{"compound": "InCl", "system": "sheet", "method": "HSE06@PBE", "electron affinity [eV]": 2.27}
{"compound": "GeP", "system": "free-standing 2D crystal", "method": "PBE", "electron affinity [eV]": 3.94}
{"compound": "GaSe", "system": "sheet, +1% biaxial strain in its plane", "method": "r2SCAN", "electron affinity [eV]": 3.79}
{"compound": "AlCl3", "system": "free-standing 2D crystal, biaxial strain ε∥ = +3%", "method": "r2SCAN", "electron affinity [eV]": 2.19}
{"compound": "ZrSSe", "system": "sheet", "method": "PBEsol", "electron affinity [eV]": 5.25}
{"compound": "GaTe", "system": "free-standing 2D crystal, biaxial strain ε∥ = +1.6%", "method": "HSE06", "electron affinity [eV]": 3.75}
{"compound": "TlGaSSe", "system": "sheet", "method": "PBE", "remark": "doubtful", "electron affinity [eV]": 5.26}
{"compound": "Pt4Se3S3Te2", "system": "sheet", "method": "PBE", "remark": "doubtful", "electron affinity [eV]": 4.60}
{"compound": "ordered GeS0.5Se0.5", "system": "free-standing 2D crystal, uniaxial strain εyy = +1%, y in-plane and ⊥ shortest lattice vector", "method": "HSE06@PBE", "electron affinity [eV]": 3.04}
{"compound": "WTe2", "system": "free-standing 2D crystal", "method": "MS2", "electron affinity [eV]": 3.60}
{"compound": "ScSbTe3", "system": "free-standing 2D crystal", "method": "HSE06", "electron affinity [eV]": 4.59}
{"compound": "GeSb2Se2Te2", "system": "free-standing 2D crystal, uniaxial strain of -1.5% parallel to the shortest primitive vector", "method": "HSE06@PBE", "remark": "doubtful", "electron affinity [eV]": 5.24}
{"compound": "ZrSn3S8", "system": "free-standing 2D crystal", "method": "HSE06", "electron affinity [eV]": 5.64}
{"compound": "ordered W0.5Mo0.5Se2", "system": "free-standing 2D crystal", "method": "r2SCAN", "electron affinity [eV]": 3.91}
{"compound": "ordered WTe1.5S0.5", "system": "free-standing 2D crystal", "method": "HSE06@PBE", "remark": "doubtful", "electron affinity [eV]": 3.04}
{"compound": "Sn2GeSe6", "system": "free-standing 2D crystal", "method": "HSE06", "electron affinity [eV]": 5.31}